Simulation summary

1. CuAu-type GaInAs2, zinc-on-gallium substitution complexed with an arsenic vacancy, In and Ga in alternate (001) planes (the real alloy is mostly random), charge 0, atom: In with 3 As at 2.69 to 2.75 Å and 1 In at 3.03 Å, 2.1 Å from the defect: r²SCAN (remark: the vacancy's electrons may be shared out unevenly) ground-state partial charge on indium from Bader analysis 0.50 e, Δq_Bader(In) relative to the pristine bulk -0.21 e
2. zinc-blende InP (F-43m, No. 216), tin-on-indium substitution complexed with a phosphorus vacancy, charge 0: r²SCAN (remark: the vacancy's electrons may be shared out unevenly) avg. Bader charge (2 In sites, 4.3 Å from defect center) 0.82 e, avg. Bader charge (2 In sites, 4.4 Å from defect center) 0.82 e, P Bader charge (one atom, 5.1 Å from the defect center) -0.81 e, P Bader charge (one atom, 5.2 Å from the defect center) -0.82 e, In Bader charge (one atom, 5.3 Å from the defect center) 0.81 e
3. hydroxylated bixbyite In2O3(111), with 3.4 bridging OH per nm², surface In atom (bonded to 5 O, and to O of the adsorbate; 1.4 Å below the adsorbate-free surface's top heavy atom; one of 2 alike) beside the adsorbed product of the step O-H* + Ti(OiPr)4 → O-Ti(OiPr)3* + iPrOH, coverage 0.56 per nm²: r2SCAN on r2SCAN+rVV10 geometries (remark: the product may have lower forms) initial-state Bader charge of In (no core hole) 1.94 e, Bader charge of In with the core hole (hole charge included) 2.37 e, initial-state ΔBE(In 3d5/2) range across like atoms (max − min) 0.11 eV
4. In_Ti in a-TiB2, mean over sites: r²SCAN (remark: a learned potential made the glass) Bader charge of In 0.64 e, Bader volume of In 15.1 Å3, atomic magnetic moment of In 0 μB, shortest In–X distance (X = any atom) 2.38 Å
5. beta-Ga2O3 (C2/m), In on Ga's site next to a vacancy of Ga, charge -3, on the Ga site with 4 O at 1.84 to 1.87 Å, the Ga site with 4 O at 1.84 to 1.87 Å, the Ga site with 4 O at 1.84 to 1.87 Å and the Ga site with 6 O at 1.94 to 2.08 Å, atom: In with 6 O at 2.08 to 2.24 Å, part of the defect: r²SCAN ground-state partial charge on indium from Bader analysis 1.98 e
6. Ti2CN (I4_1/amd, No. 141), In_i diffusion, an ordered alloy: r²SCAN Q_Bader(In), lowest-energy state 0.00 e, local magnetic moment on In in the most stable configuration 0 μB, defect relaxation volume in the ground state 28.8 Å3, closest In-N contact in the lowest-energy structure 2.06 Å, closest In-Ti contact in the lowest-energy structure 2.42 Å
7. zinc-blende ZnSe (F-43m, No. 216), aluminum-on-zinc substitution complexed with an indium-on-zinc substitution, charge 0, atom: In with 4 Se at 2.67 to 3.35 Å, 1 Al at 2.76 Å and 2 Zn at 3.23 Å, part of the defect: r²SCAN ground-state partial charge on indium from Bader analysis 0.47 e
8. diamond-cubic Ge, arsenic on a lattice site complexed with indium on a lattice site, at the measured lattice, charge 0, atom: In with 3 Ge at 2.55 to 2.56 Å and 1 As at 2.62 Å, part of the defect: r²SCAN ground-state partial charge on indium from Bader analysis 0.47 e
9. In_i in amorphous La2O3, charge +2, mean over cells' lowest sites: r²SCAN (remark: a learned potential made the glass; an electronic state is unsure) Bader charge of In 1.16 e, total magnetisation 1 μB
10. wurtzite GaN, germanium-on-gallium substitution complexed with an indium-on-gallium substitution, charge +1, atom: In with 4 N at 2.09 to 2.14 Å, part of the defect: r²SCAN ground-state partial charge on indium from Bader analysis 1.55 e
11. W2C (P-31m, No. 162), In_i diffusion: r²SCAN Q_Bader(In), lowest-energy state 0.36 e, local magnetic moment on In in the most stable configuration 0 μB, defect relaxation volume in the ground state 18.7 Å3, closest In-C contact in the lowest-energy structure 2.34 Å, closest In-W contact in the lowest-energy structure 2.56 Å
12. TaN (P-6m2), In on N's site: r²SCAN Bader charge on In -0.66 e, In magnetic moment 0 μB, defect relaxation volume 20.6 Å3, minimum In-Ta distance 2.43 Å, minimum In-N distance 2.97 Å